Simulation summary

r2SCAN with semicore states predicts that an O atom (bonded to 3 In at 2.12 to 2.21 Å) in non-crystalline In-Ga oxide of metal composition In:Ga = 3:1 (no defects, quench #8) (remark: such values missed their lab check; a learned potential made the glass; the sign means little, as η is near 1) has an oxygen-17 quadrupolar coupling C_Q of 1.99 MHz. a mean-field microkinetic model on rev-vdW-DF2 (worse than guessing on published processes) predicts that thermal ALD of Mo on Mo(111) using MoF$_{6}$ and Si$_{2}$H$_{6}$ (doses: 10 Pa for 2 s then 100 Pa for 10 s, with 5 s purges) (remark: this model missed its lab check; some by-products' volatility is assumed; whether it grows is reversed if a metal atom can join or leave the film with one halogen; saturation is unsure, as dense layers rebuild the surface; etching; that may be false, as this functional puts deposition too far uphill) has a net areal density of Mo atoms added per cycle at 100 °C of -0.35 atoms/nm² and a net areal density of Mo atoms added per cycle at 200 °C of -3.1 atoms/nm². HSE06 (partly with r2SCAN force constants) + T-matrix and Boltzmann transport predicts that iron at an interstitial site in α-aluminum oxide (neutral defect with 2 unpaired electrons, concentration 1 × 10²⁰ cm⁻³) (remark: the same calculation in r2SCAN missed its lab check; leaves out scattering by the defect's spin or reorientation) has a mean phonon scattering rate at 2 THz due solely to defect-induced IFC changes of 3.8 ns⁻¹, a mean phonon scattering rate at 3 THz due solely to defect-induced IFC changes of 26 ns⁻¹, a mean phonon scattering rate at 4 THz due solely to defect-induced IFC changes of 150 ns⁻¹, a mean phonon scattering rate at 6 THz due solely to defect-induced IFC changes of 200 ns⁻¹, a mean phonon scattering rate at 8 THz due solely to defect-induced IFC changes of 170 ns⁻¹ and a mean phonon scattering rate at 12 THz due solely to defect-induced IFC changes of 160 ns⁻¹. ωB97M-V/SMD//B3LYP-D4 with no outer waters gives aqueous-phase [Cr(H$_{3}$SiO$_{4}$)(OH)(H$_{2}$O)$_{4}$]+ (octahedral, quartet, ligand bound by 1 O, protonated at O ×3; ligand, in any protonation state: silicate) an E$_{HOMO}$ of -10.088 eV, an orbital energy of the possibly diffuse LUMO of 0.391 eV, a continuum solvation energy of -416.6 kJ mol⁻¹ and an electric dipole moment μ (centre-of-mass origin) of 19.15 D. rev-vdW-DF2 predicts that CH3CH adsorbed on Al-terminated D023-ZrAl3(110) has a total net Bader charge summed over the adsorbate atoms of -1.38 e, a ΔΦ upon adsorption (1 adsorbate per 1.47 nm²) of 0.07 eV and a wavenumber of the stiffest harmonic adsorbate mode of 2948 cm⁻¹. r2SCAN+rVV10 on rescaled rev-vdW-DF2 geometries predicts that inward hopping of O atoms at the IrAl(110) surface with Al/Ir termination (adsorbed oxygen at 9.8 atoms per nm² (5 per cell), only the most loosely bound atom below the surface, moving from its most favorable site at most 2.15 Å deep to the most favorable one between 2.15 and 4.3 Å deep) (remark: not checked against measurements; the saddle leads to a state with a displaced host atom; not the effective barrier, as the route passes a lower minimum that would trap the atom) has an E$_{TS}$ − E$_{IS}$ without zero-point energy of 2.63 eV. r2SCAN+rVV10 gives bare rutile SnO$_{2}$(110) after adsorption of 6.2 H per nm² (1.29 nm² surface cell) (remark: a rebuilt layer, which a real surface needn't reach; electrons probably enter the slab's conduction band, so it's sensitive to the cell and method; sensitive to the slab's thickness) a vacuum-level shift ΔE$_{vac}$ from the unmodified surface, with the slab-interior potential as reference of -2.13 eV. hybrid DFT (HSE06) gives interstitial O in wurtzite AlN in P63mc (net spin 1 μB at charge +1 and 0 μB at charge 0) (remark: the same atoms are lower as another defect; from an extrapolated curve; such barriers missed their lab check, and real ones can be far lower) a classical h⁺ capture barrier (CCD curve crossing, q$_{initial}$ = 0) of 0.03 eV and a Marcus barrier for hole capture in charge state 0 of 0.02 eV. r2SCAN+rVV10 predicts that tetragonal (P42/nmc) HfO$_{2}$:La with La at a cation-site fraction of 6.25% and compensating V_O at an O-site fraction of 1.56% (polar-phase (111) in-plane lattice, ε$_{∥}$ = -2%, this phase in its lowest-energy epitaxial orientation, single quasirandom Hf$_{30}$La$_{2}$O$_{63}$ supercell) (remark: the tetragonal cell is distorted, and is tetragonal only on average) has an average biaxial film stress σ$_{f}$ (compressive negative) of -3.6 GPa. harmonic transition-state theory on optB88-vdW//rev-vdW-DF2 predicts that the reaction Mo((CH3)3CN)2(N(CH3)2)2* → Mo((CH3)3CN)(N(CH3)2)2* + (CH3)3CN* on Si-terminated Mo5Si3(110) (remark: the same calculation in rev-vdW-DF2 missed its lab check on barriers) has a log₁₀ of the forward rate constant k$_{f}$ (s⁻¹) at 200 °C of -0.4, a log₁₀ of the forward rate constant k$_{f}$ (s⁻¹) at 300 °C of 1.5, a log₁₀ of the forward rate constant k$_{f}$ (s⁻¹) at 400 °C of 2.9, a log10 of the reverse rate constant in s⁻¹ at 300 °C, per site at unit coverages of -10.7 and a log10 γ at 300 °C, γ = reaction probability per gas-surface collision of -0.8. r2SCAN with half a core hole predicts that an O atom (of a hydroxyl; neighbours Zn at 2.04 Å (which has 4 O), Zn at 2.22 Å (5 O), In at 2.52 Å (6 O); H at 0.970 Å; 0.97 Å from the defect) at interstitial H (charge +1; as a hydroxyl; nearest metals Zn at 2.4 Å, Ga at 2.6 Å, Zn at 2.6 Å, Zn at 2.7 Å and In at 2.8 Å) in a-In–Ga–Zn–O with cation ratio In:Ga:Zn = 5:1:6 (1 eV broadening applied, energy calibrant: measured ZnO peak) (remark: such values missed their lab check; a learned potential made the glass) has an E$_{onset}$ (O K-edge, σ = 0.25 Mb) of 533.50 eV, an O K-edge XAS intensity-weighted average energy (IWAE, 528–548 eV) of 539.33 eV and a photon energy hν of the single maximum in the O K-edge photoabsorption cross-section of 537.5 eV. r2SCAN+rVV10 gives cluster of 6 Sn atoms on Ag(111) (lowest-energy non-flat-lying structure) a d$_{min}$(Sn-Sn) in the cluster of 3.05 Å, a shortest bond length to surface Ag of 2.76 Å, a cluster net charge from Bader analysis of 0.67 e, a m$_{s}$ of the cluster (Hirshfeld, net) of 0.0 μ_B and an E$_{adh}$, frozen free-cluster reference (positive = bound) of 7.53 eV. LAK with a full core hole on r2SCAN geometries predicts that an O atom (neighbours Ga at 1.90 Å (which has 4 O), Zn at 1.95 Å (4 O), In at 2.18 Å (5 O), In at 2.36 Å (6 O); 2.63 Å from the defect) at an O vacancy (charge 0; the missing O was bonded to 1 In, 1 Ga and 2 Zn; nearest metals Ga at 1.5 Å, Zn at 1.5 Å, In at 2.2 Å, Zn at 2.5 Å and Zn at 3.6 Å) in a-InGaZnO$_{4}$ (cooling rate 3 K/ps) (1 eV broadening applied, energy calibrant: measured ZnO peak) (remark: not checked against measurements; a learned potential made the glass) has an absolute height of the 1st of 2 peaks in the oxygen K-edge absorption spectrum of 0.94 Mb and a X-ray absorption cross-section σ at the 2nd of 2 O K-edge peaks of 1.03 Mb. HSE06 on r2SCAN geometries gives a Zn atom (with a share of the trapped electrons; neighbours O at 1.92, 2.03 and 2.25 Å; nearest metal Ga at 2.37 Å; 2.36 Å from the defect) at interstitial H (charge -1; as a hydroxyl; nearest metals Zn at 2.3 Å, Zn at 2.4 Å, Zn at 2.4 Å, Zn at 2.7 Å and Ga at 2.9 Å) in non-crystalline Ga-Zn oxide of metal composition Ga:Zn = 1:2 (remark: such values missed their lab check; a learned potential made the glass; it may ionize in a larger cell; metals trap two of the electrons, and in HSE06 such forms are almost never as stable as charge +1; includes a lasting rearrangement of the glass) a C_Q (e²qQ/h) of ⁶⁷Zn of -28.1 MHz and an EFG asymmetry parameter η of 0.70. r2SCAN+rVV10 predicts that an O atom (bonded to H and C, and to Ti of the surface; donating an H bond to F) of intact adsorbed acetylacetone (enol) on fluorine-terminated anatase TiO$_{2}$(101) (5.2 terminal F/nm², 5.2 bridging F/nm²) (0.86 nm⁻² coverage) (remark: a bond of the surface opens) has a length of the O–H bond of 1.00 Å, a length of the O–C bond of 1.33 Å, an O–Ti bond length to the surface of 2.35 Å, a H···F distance of the donated hydrogen bond of 1.56 Å and a vertical distance above the highest heavy atom of the adsorbate-free surface of 0.7 Å. DFT (r2SCAN) predicts that a Ga atom (bonded to 4 O; 3.50 Å from the defect) at an O vacancy holding one H (charge +1; as H on metal; the missing O was bonded to 3 Ga; nearest metals Ga at 1.9 Å, Ga at 2.0 Å, Ga at 2.1 Å, Ga at 3.0 Å and Ga at 3.5 Å) in non-crystalline Ga-Zn oxide of metal composition Ga:Zn = 5:1 (remark: not checked against measurements; a learned potential made the glass; without the cell's charged background, about 0.2 eV higher per unit of positive charge; with the core hole its sign may differ) has a Ga 1s XPS binding energy shift (initial-state approximation) referenced to the mean of all Ga sites in the defect-free film of -0.28 eV and an initial-state gallium 1s core-electron binding energy minus that of the same atom without the defect of 0.04 eV. hybrid DFT (HSE06) gives B on Si's site with added H near the interface of pseudomorphic Si0.75Ge0.25 on Si(001) (in the silicon, 7.5 Å away from interface 1) (remark: one site in one model) a total spin moment in charge state 0 of 0.00 μ_B. LAK with a full core hole on r2SCAN geometries predicts that an O atom (neighbours Ga at 1.83 Å (which has 4 O), Ga at 1.87 Å (4 O), Ga at 1.87 Å (4 O)) in non-crystalline In-Ga oxide of metal composition In:Ga = 1:5 (undefected host, quenched structure no. 8, broadening width 1 eV, energies corrected to reproduce the experimental peak in ZnO) (remark: not checked against measurements; a learned potential made the glass) has a maximum cross section σ$_{max}$ of the sole O K-edge absorption peak of 1.11 Mb. HSE06 on r2SCAN geometries predicts that nickel interstitial in amorphous GeS$_{2}$ (Fermi level in the centre of the gap) (remark: not checked against measurements; a learned potential made the glass; the guest binds to a flaw of the glass in some cells) has a thermodynamically stable charge state of 0.00 e. rev-vdW-DF2 gives an ordered monolayer of the alkyne C8H6 (R-C≡CH → RCC* + ½ H2, R = phenyl) on adsorbate-free Pt(111) surface (packing density 3.75 molecules/nm², 1 per supercell) a mean molecule–substrate bond count of 4 per molecule and a mean C_ads–Pt_surf bond length of 2.07 Å. hybrid DFT (HSE06) gives a substitutional silver impurity at the cerium site in ceria (cerium dioxide) in Fm$\bar{3}$m, cubic (remark: a further charge may be stable) a highest thermodynamically stable charge state of 4 e and a q$_{min}$ (lowest stable charge state) of -3 e. DFT (r2SCAN) gives O diffusion along the coincidence interface of Cu(111) with N-terminated WC-type TaN(0001) (matched at 4:3 surface cells, rotated by 30°, TaN strained by -0.6% and -0.6%) (remark: this method missed its lab check; an idealized interface) an O_i migration barrier, [$\bar{1}$01] direction of 0.64 eV and an O_i migration barrier, [1$\bar{2}$1] direction of 0.64 eV. LAK on r2SCAN geometries predicts that 4H-SiC (P63mc) with Ti on 1.56% of the C sites (7.6×10²⁰ cm⁻³) (periodic array of neutral dopants, site beside 4 Si (quasi-cubic), at the undoped r2SCAN lattice, site symmetry m, no spin-orbit coupling) (remark: not checked against measurements) has a centre of the Ti d level in the conduction band measured from the top of the valence band of 3.14 eV, a lower edge of the Ti d level in the conduction band relative to the VBM of 3.00 eV, an upper limit of the conduction-band Ti d level above the valence band maximum (VBM) of 3.71 eV, an occupancy of the Ti d level in the conduction band of 0.0 % and a Ti-projected weight of the Ti d resonance in the conduction band of 51 %. DD-PBE0 on HSE06 geometries gives a magnesium–carbon defect pair (Mg$_{\mathrm{B}}$–C$_{\mathrm{B}}$) in hexagonal boron nitride (at the measured lattice, charge +1, spin 1/2, about C1 symmetry, nucleus: B with 3 N at 1.42 to 1.44 Å, 1.42 Å from the atom with the most spin) an isotropic hyperfine parameter a for ¹¹B of -16.1 MHz, an axial part b of the boron-11 hyperfine tensor (where A∥ = a + 2b) of 3.69 MHz, a nuclear quadrupole coupling constant of ¹¹B of 3.77 MHz and a spin density integrated over the atom's Voronoi cell of -0.001 electrons.